Simulation summary

According to MVS, the (111) surface of YbIn3 (space group Pm-3m) (5.3 Å film) (remark: doubtful) has a density of states within about 0.2 eV of the Fermi level of 0.331 states/eV per atom.

At the DFT-PBEsol level, a (100) slab of VFePtPd intermetallic (space group No. 119) (3.8 Å thick film) (remark: doubtful) shows a density of states within about 0.2 eV of the Fermi level of 1.300 states/eV per atom, a spin polarisation near the Fermi level of -44.81 % and a largest spin moment on one atom of 2.825 μB.

At the DFT (r2SCAN) level, the (010) surface of CoNi2Te2 (space group Ibam) (10.4 Å film) shows a density of states within about 0.2 eV of the Fermi level of 0.689 states/eV per atom.

At the hybrid DFT (HSE06) level, a (11-20) slab of SrMgAuAg intermetallic (space group No. 160) (9.4 Å thick film) shows a density of states within about 0.2 eV of the Fermi level of 0.389 states/eV per atom.

At the hybrid DFT (HSE06) level, Ba3CuIn intermetallic (space group No. 12) shows a density of states within about 0.2 eV of the Fermi level of 0.818 states/eV per atom.

At the hybrid DFT (HSE06) level, a (11-20) slab of Ba2RhNi2 intermetallic (space group No. 166) (4.2 Å thick film) shows a density of states within about 0.2 eV of the Fermi level of 0.664 states/eV per atom.

At the DFT-PBEsol level, NbW4Mo5 intermetallic (space group No. 123) shows a density of states within about 0.2 eV of the Fermi level of 0.584 states/eV per atom, a shear modulus (Hill average) of 137.0 GPa, a Young's modulus (Hill average) of 354.6 GPa, an elastic constant C11 of 519.4 GPa, an elastic constant C12 of 170.7 GPa and an elastic constant C13 of 174.5 GPa.

At the hybrid DFT (HSE06) level, the (10-10) surface of Ti6ZnAs2 (space group P-62m) (11.9 Å film) shows a density of states within about 0.2 eV of the Fermi level of 0.607 states/eV per atom.

At the OFR2 level, Y4AgAl3 intermetallic (space group No. 123) shows a density of states within about 0.2 eV of the Fermi level of 0.596 states/eV per atom.

At the DFT-PBEsol level, the (10-10) surface of ZrNiGe (space group P63mc) (7.1 Å film) shows a density of states within about 0.2 eV of the Fermi level of 0.782 states/eV per atom.

According to DFT (r2SCAN), PtCu2 (space group P-3m1) has a density of states within about 0.2 eV of the Fermi level of 0.352 states/eV per atom.

According to MS0, the (10-10) Bi2SbTe surface (space group No. 166) (8.0 Å thick film) (remark: doubtful) has a density of states within about 0.2 eV of the Fermi level of 0.469 states/eV per atom.